First-principles data

r2SCAN+rVV10 run on rhombohedral K4CdBr6 (space group R-3c, #167) finished: mean Bader charge on potassium atoms = 0.85 e, mean Bader charge on cadmium atoms = 1.06 e, mean Bader charge on bromine atoms = -0.74 e
DFT-r2SCAN run on rhombohedral Zn6InGa8 (space group R-3, #148) finished: mean Bader charge on zinc atoms = 0.05 e, mean Bader charge on indium atoms = 0.31 e, mean Bader charge on gallium atoms = -0.07 e
DFT-r2SCAN run on monoclinic Dy2Fe12P7 (space group Pm, #6) finished: mean Bader charge on dysprosium atoms = 1.57 e, mean Bader charge on iron atoms = 0.40 e, mean Bader charge on phosphorus atoms = -1.13 e
DFT-r2SCAN run on orthorhombic Ag2CdSiSe2S2 (space group Fmm2, #42) finished: mean Bader charge on silver atoms = 0.39 e, mean Bader charge on cadmium atoms = 0.91 e, mean Bader charge on silicon atoms = 2.44 e, mean Bader charge on selenium atoms = -0.95 e, mean Bader charge on sulfur atoms = -1.12 e
r2SCAN+rVV10 run on monoclinic PbTe (space group Cm, #8) finished: mean Bader charge on lead atoms = 0.69 e, mean Bader charge on tellurium atoms = -0.69 e
DFT-r2SCAN run on Ag2Au3Sn2 (space group P-1) finished: mean Bader charge on silver atoms = 0.02 e, mean Bader charge on gold atoms = -0.43 e, mean Bader charge on tin atoms = 0.62 e
DFT-r2SCAN run on tetragonal AcZnAl3 (space group I4mm, #107) finished: mean Bader charge on actinium atoms = 1.52 e, mean Bader charge on zinc atoms = -1.42 e, mean Bader charge on aluminum atoms = -0.03 e
DFT-r2SCAN run on LaGdCu2O2S2 (space group P4mm) finished: mean Bader charge on lanthanum atoms = 2.04 e, mean Bader charge on gadolinium atoms = 2.08 e, mean Bader charge on copper atoms = 0.43 e, mean Bader charge on oxygen atoms = -1.34 e, mean Bader charge on sulfur atoms = -1.15 e
r2SCAN+rVV10 run on Sr2Pd2Sb3 (space group Cmcm) finished: mean Bader charge on strontium atoms = 1.37 e, mean Bader charge on palladium atoms = -0.53 e, mean Bader charge on antimony atoms = -0.56 e
DFT-r2SCAN run on MgHfIr2 (space group P4/mmm) finished: mean Bader charge on magnesium atoms = 1.62 e, mean Bader charge on hafnium atoms = 1.83 e, mean Bader charge on iridium atoms = -1.72 e
r2SCAN+rVV10 run on hexagonal RbY2InSe4 (space group P-6m2, #187) finished: mean Bader charge on rubidium atoms = 0.79 e, mean Bader charge on yttrium atoms = 1.96 e, mean Bader charge on indium atoms = 0.65 e, mean Bader charge on selenium atoms = -1.34 e
DFT-r2SCAN run on Mg2Cu2Al (space group Immm) finished: mean Bader charge on magnesium atoms = 1.55 e, mean Bader charge on copper atoms = -1.91 e, mean Bader charge on aluminum atoms = 0.71 e
DFT-r2SCAN run on cubic ScZrMn4 (space group F-43m, #216) finished: mean Bader charge on scandium atoms = 1.45 e, mean Bader charge on zirconium atoms = 1.15 e, mean Bader charge on manganese atoms = -0.65 e
r2SCAN+rVV10 run on monoclinic LiAgHfTe3 (space group P21/m, #11) finished: mean Bader charge on lithium atoms = 0.90 e, mean Bader charge on silver atoms = 0.02 e, mean Bader charge on hafnium atoms = 1.84 e, mean Bader charge on tellurium atoms = -0.92 e
r2SCAN+rVV10 run on C16H10CdCl2N10S2 (space group P-1) finished: mean Bader charge on cadmium atoms = 1.28 e, mean Bader charge on carbon atoms = 0.55 e, mean Bader charge on nitrogen atoms = -1.13 e, mean Bader charge on hydrogen atoms = 0.13 e, mean Bader charge on sulfur atoms = 0.15 e, mean Bader charge on chlorine atoms = -0.22 e
DFT-r2SCAN run on hexagonal Hf3PdCu2Al3 (space group P-62m, #189) finished: mean Bader charge on hafnium atoms = 1.51 e, mean Bader charge on palladium atoms = -3.24 e, mean Bader charge on copper atoms = -2.35 e, mean Bader charge on aluminum atoms = 1.14 e
DFT-r2SCAN run on triclinic CaCoC (space group P-1, #2) finished: mean Bader charge on calcium atoms = 1.38 e, mean Bader charge on cobalt atoms = -0.02 e, mean Bader charge on carbon atoms = -1.35 e
r2SCAN+rVV10 run on Y4AsTe3 (space group I4/mmm) finished: mean Bader charge on yttrium atoms = 1.67 e, mean Bader charge on arsenic atoms = -2.02 e, mean Bader charge on tellurium atoms = -1.56 e
DFT-r2SCAN run on tetragonal Nb3Mo4 (space group I4/mmm, #139) finished: mean Bader charge on niobium atoms = 0.59 e, mean Bader charge on molybdenum atoms = -0.44 e
r2SCAN+rVV10 run on rhombohedral AcHAt2 (space group R3m, #160) finished: mean Bader charge on actinium atoms = 1.93 e, mean Bader charge on hydrogen atoms = -0.68 e, mean Bader charge on astatine atoms = -0.63 e
DFT-r2SCAN run on orthorhombic La11Pd4Ga9 (space group Cmmm, #65) finished: mean Bader charge on lanthanum atoms = 1.25 e, mean Bader charge on palladium atoms = -1.21 e, mean Bader charge on gallium atoms = -0.99 e
DFT-r2SCAN run on orthorhombic PuNiIr (space group Imma, #74) finished: mean Bader charge on plutonium atoms = 1.21 e, mean Bader charge on nickel atoms = -0.20 e, mean Bader charge on iridium atoms = -1.01 e
DFT-r2SCAN run on orthorhombic ScCuGa2 (space group Cmcm, #63) finished: mean Bader charge on scandium atoms = 1.56 e, mean Bader charge on copper atoms = -0.74 e, mean Bader charge on gallium atoms = -0.41 e
r2SCAN+rVV10 run on monoclinic C5H12N2O (space group P21/c, #14) finished: mean Bader charge on carbon atoms = 0.49 e, mean Bader charge on hydrogen atoms = 0.12 e, mean Bader charge on oxygen atoms = -1.31 e, mean Bader charge on nitrogen atoms = -1.32 e
r2SCAN+rVV10 run on monoclinic Cs2Pb2USe6 (space group C2/m, #12) finished: mean Bader charge on cesium atoms = 0.80 e, mean Bader charge on lead atoms = 0.97 e, mean Bader charge on uranium atoms = 1.99 e, mean Bader charge on selenium atoms = -0.92 e
DFT-r2SCAN run on tetragonal Co2ZnGa (space group P4/mmm, #123) finished: mean Bader charge on cobalt atoms = -0.20 e, mean Bader charge on zinc atoms = 0.18 e, mean Bader charge on gallium atoms = 0.22 e
r2SCAN+rVV10 run on tetragonal Sr2As (space group I4/mmm, #139) finished: mean Bader charge on strontium atoms = 1.19 e, mean Bader charge on arsenic atoms = -2.11 e
DFT-r2SCAN run on orthorhombic Zr6Co2Ir (space group Immm, #71) finished: mean Bader charge on zirconium atoms = 1.08 e, mean Bader charge on cobalt atoms = -1.84 e, mean Bader charge on iridium atoms = -2.83 e
DFT-r2SCAN run on monoclinic Ba2Fe2Ge2N (space group C2/m, #12) finished: mean Bader charge on barium atoms = 1.28 e, mean Bader charge on iron atoms = 0.43 e, mean Bader charge on germanium atoms = -0.98 e, mean Bader charge on nitrogen atoms = -1.45 e
r2SCAN+rVV10 run on monoclinic C3H7ClN6 (space group C2/m, #12) finished: mean Bader charge on carbon atoms = 1.75 e, mean Bader charge on hydrogen atoms = 0.50 e, mean Bader charge on nitrogen atoms = -1.33 e, mean Bader charge on chlorine atoms = -0.78 e
DFT-r2SCAN run on hexagonal ThRhAl (space group P-62m, #189) finished: mean Bader charge on thorium atoms = 1.53 e, mean Bader charge on rhodium atoms = -2.38 e, mean Bader charge on aluminum atoms = 0.84 e
DFT-r2SCAN run on Sc2Ir2Zn (space group C2/c) finished: mean Bader charge on scandium atoms = 1.62 e, mean Bader charge on iridium atoms = -1.64 e, mean Bader charge on zinc atoms = 0.04 e